Simulation summary

1. Li3MnV(PO4)2F2 (P-1): r2SCAN+U separation of the two highest valence bands in the VBM spin channel 0.28 eV
2. AlVW2O8 (P2/c, No. 13): r2SCAN+U separation of the two highest valence bands in the VBM spin channel 0.04 eV
3. NiZrBr6 (P-31m, No. 162): r2SCAN+U+rVV10 separation of the two highest valence bands in the VBM spin channel 0.05 eV
4. Rb3Ce2PuSe6 (C2/m, No. 12): r2SCAN+rVV10 separation of the two highest valence bands in the VBM spin channel 0.00 eV, energy distance to the opposite-spin VBM 1.59 eV
5. Ca5MnS6 (C2/m): r²SCAN separation of the two highest valence bands in the VBM spin channel 0.00 eV
6. CaCoTeO5 (C2/c, No. 15): r2SCAN+U separation of the two highest valence bands in the VBM spin channel 0.00 eV
7. K3Pu2SbTe6 (C2/m, No. 12): r2SCAN+rVV10 separation of the two highest valence bands in the VBM spin channel 0.00 eV
8. NaBi2IrO6 (P21/c): r²SCAN separation of the two highest valence bands in the VBM spin channel 0.08 eV
9. Rb2CeP2S7 (C2, No. 5): r2SCAN+rVV10 separation of the two highest valence bands in the VBM spin channel 0.01 eV, energy distance to the opposite-spin VBM 1.07 eV
10. Sr2NiRhO6 (P2_1/c, No. 14): r2SCAN+U separation of the two highest valence bands in the VBM spin channel 0.00 eV
11. CsMnSbS3 (Cmcm, No. 63): r2SCAN+rVV10 separation of the two highest valence bands in the VBM spin channel 0.15 eV
12. Cs2MnGaS4 (Fddd, No. 70): r2SCAN+rVV10 separation of the two highest valence bands in the VBM spin channel 0.00 eV
13. RbTl2USe4 (P2/m, No. 10): r2SCAN+rVV10 separation of the two highest valence bands in the VBM spin channel 0.01 eV
14. Ba4LaIr3O12 (C2/m, No. 12): r²SCAN separation of the two highest valence bands in the VBM spin channel 0.08 eV
15. PuHICl (R3m, No. 160): r2SCAN+rVV10 separation of the two highest valence bands in the VBM spin channel 0.00 eV
16. CdCoF6 (R-3): r2SCAN+U separation of the two highest valence bands in the VBM spin channel 0.00 eV